First-principles data

Q: What does HSE06 give for Ag2H6N2IBr [Pm] (remark: doubtful: it includes the strain energy of another functional's geometry)?
A: The excess enthalpy over a mechanical mixture of P21/m AgH3NBr and P21/m AgH3NI is 2.285 meV atom⁻¹.